Simulation summary

## In2Pd5Ge (Pbam)
r2SCAN results
calculated band gap: 0.00 eV

## rock-salt InSe (Fm-3m), Lu_In defect, 1 in 16
PET-OMat-S (machine-learned potential) results
substitution energy: -2.78 eV

## Rh2Ru (001) surface (I4/mmm), 5.7 Å film
HISS results
density of states within about 0.2 eV of the Fermi level: 0.696 states/eV per atom

## SiGe (010) surface (P2_1/m), 7.8 Å film, hydrogen-capped
HISS results
ionization energy: 5.16 eV

## 2H delafossite AlAgO2, As_Ag defect, 1 in 8
HSE06 results
calculated widest gap near the Fermi level: 1.050 eV
calculated gap between filled and empty levels: 0.000 eV
expt.: undoped AlAgO2 (orthorhombic β, Pna21): band gap = 2.95 eV

## YSc3Sb4 (Cmmm), Zr substituting for Sc (site 1 of 2), 1 in 12
N12 results
density of states within about 0.4 eV of the Fermi level: 0.258 states/eV per atom

## ZnCd4Se2Te3 (C2), As_Te defect (site 3 of 3), 1 in 9
LDA results
remark: doubtful: it includes the strain energy of another functional's geometry
substitution energy: 1.26 eV

## SrNi2Ge2 (Fmmm)
r2SCAN results
density: 6.520 g/cm³
mean distance to the nearest neighbour: 2.539 Å
mean distance from Ni to its 4 nearest neighbours: 2.352 Å

## Pb4SSeTe2 (010) surface (C2/m), 8.8 Å film
PET-MAD-S 1.6 (machine-learned potential) results
surface energy: 0.26 J/m2

## B5P2AsSb2 (Imm2), (010) surface, 6.8 Å film
r²SCAN+SOC results
remark: doubtful: it includes the strain energy of another functional's geometry
surface energy: 1.40 J/m2

## Ni2Ge (P6_3/mmc), Mn_Ni defect (11-fold site), 1 in 24
PBEsol results
lattice constant a: 3.982 Å
lattice constant c: 5.006 Å
mean distance from the doped site to its 11 nearest neighbours: 2.534 Å
change in volume per atom: 0.343 %

## InPt2SrSb (010) surface (P2_1/m), 9.0 Å film
r²SCAN+SOC results
surface energy: 0.82 J/m2

## GaO (100) surface (Immm), 9.8 Å film
r²SCAN+rVV10 results
surface energy: 1.29 J/m2

## Pt2GdSi2 (100) surface (P4/nmm), 6.3 Å film
HSEsol results
density of states within about 0.2 eV of the Fermi level: 0.453 states/eV per atom
spin polarisation near the Fermi level: -2.96 %
largest spin moment on one atom: 7.212 μB

## MnPdP (P4/nmm), neutral Pd vacancy, 24-atom cell, from the pure elements
PBEsol results
defect formation energy: 1.38 eV

## K2Na2ThO4 (C2/m), Rb substituting for K, 1 in 6
SevenNet-l3i5+D3(BJ) (machine-learned potential) results
substitution energy: 0.20 eV